Compound  Symmetry  Case  Method  Remark  Energy of formation [eV]
orthorhombic ZnSnO3 (zinc metastannate)  Pnc2  V(O)^0 defect (site 2 of 4), 40-atom cell, from the pure elements  mBEEF  doubtful: it includes the strain energy of another functional's geometry  3.64
HfZr2TaSe8  P2/m  neutral Se vacancy (next to 2 Hf and 1 Zr), 24-atom cell, from the pure elements  optB88-vdW  -  3.81
MoWS2Te2  -  V(W)^0 defect in a sheet, 36-atom cell, from the pure elements  HSE06  -  5.10
tetragonal ordered In0.75Al0.25As  P-4m2  In(i)^0 defect, 32-atom cell, from the pure elements  vdW-DF3-opt2  doubtful: it includes the strain energy of another functional's geometry  2.99
tetragonal NiPt4Ca2Ge3  P-4m2  C(i)^0 defect, 30-atom cell, from the pure elements  r2SCAN+SOC  doubtful: it includes the strain energy of another functional's geometry  2.16
tetragonal AlPt2CaGe  P4/nmm  Ca(Al)^0 defect, 30-atom cell, from the pure elements  r2SCAN  -  1.47
rhombohedral InAu4Sc2Mg  R-3m  V(In)^0 defect, 32-atom cell, from the pure elements  PBEsol  -  1.84
tetragonal Bi3Sr7O2  I4/mmm  V(O)^0 defect, 24-atom cell, from the pure elements  PBEsol  -  6.31
trigonal SnIn3Cu8  P3m1  V(Cu)^0 defect (site 3 of 4), 36-atom cell, from the pure elements  PET-OMat-S (machine-learned potential)  -  0.69
orthorhombic Au3YCa2  Cmmm  V(Ca)^0 defect, 24-atom cell, from the pure elements  HSE06  doubtful: it includes the strain energy of another functional's geometry  1.47
monoclinic Mo4TaSi3  C2/c  Mo(Ta)^0 defect, 32-atom cell, from the pure elements  r2SCAN  -  -0.02
tetragonal AlCoTa4  P4/mcc  O(i)^0 defect, 24-atom cell, from the pure elements  r2SCAN  -  -2.60
tetragonal Sn3PdBa  I4mm  Pd(i)^0 defect, 25-atom cell, from the pure elements  HSE06  doubtful: it includes the strain energy of another functional's geometry  -0.49
Ca2AlNbO6  P21/c  neutral Nb vacancy, 40-atom cell, from the pure elements  HSE06  doubtful: it includes the strain energy of another functional's geometry  18.02
MgScZn3  P21/m  neutral Mg-on-Zn antisite (3-fold site), 40-atom cell, from the pure elements  LDA  doubtful: it includes the strain energy of another functional's geometry  0.79
tetragonal Sn3GeSi2  I-4m2  Sn(i)^0 defect, 30-atom cell, from the pure elements  PBEsol  -  2.50
cubic CdMgRb2F6  Fm-3m  V(F)^0 defect, 30-atom cell, from the pure elements  PBEsol  doubtful  5.33
monoclinic Ni2HfSi3  C2/m  Hf(i)^0 defect, 48-atom cell, from the pure elements  PBEsol  -  3.46
ScCo4Au  F-43m  neutral Co-on-Sc antisite, 24-atom cell, from the pure elements  r2SCAN  -  1.92
triclinic Ga6N2PAs3  P1  V(Ga)^0 defect (site 5 of 6), 24-atom cell, from the pure elements  HSE06  doubtful: it includes the strain energy of another functional's geometry  3.40
La4SbTe7  P-4m2  neutral La vacancy (next to 9 Te), 24-atom cell, from the pure elements  rMS-RPBEl  doubtful: it includes the strain energy of another functional's geometry  5.69
orthorhombic W4TiCN4  Amm2  V(N)^0 defect (site 4 of 4), 50-atom cell, from the pure elements  PBEsol  -  3.79
Mg2Au9Zn  P4/mmm  neutral Mg vacancy, 24-atom cell, from the pure elements  PET-MAD-S 1.6 (machine-learned potential)  -  1.78
monoclinic GaZn8Mg3  Cm  V(Zn)^0 defect (site 4 of 6), 36-atom cell, from the pure elements  HSE06  doubtful: it includes the strain energy of another functional's geometry  0.14